According to r2SCAN, CsHgScCl6 [P312] has a calculated VBM–CBM gap of 3.1 eV. At the r2SCANh level, orthorhombic ordered GeSe0.5Te0.5 [Pmn2_1] shows a calculated VBM–CBM gap of 0.9 eV. At the HSE06 level, trigonal ordered Sn0.5Ge0.125Si0.375 [P3m1] (under 2 GPa) shows a calculated VBM–CBM gap of 0.0 eV. According to N12-SX, trigonal CsTlHg2Sb2 [P-3m1] has a calculated VBM–CBM gap of 0.0 eV. According to r2SCAN50, hexagonal LaCmBr3Cl3 [P-6] (ε = +3% along [11-20], all other strain components zero) has a calculated VBM–CBM gap of 7.6 eV. At the r2SCAN-L level, Ni2AgIn2 [P3m1] shows a calculated VBM–CBM gap of 0.0 eV. According to BEEF-vdW, Sr2Ni3O5 [Immm] has a calculated VBM–CBM gap of 0.0 eV. At the HSE12+SOC level, CSe2 [P42/mnm] (at 3 GPa) shows a calculated VBM–CBM gap of 2.2 eV.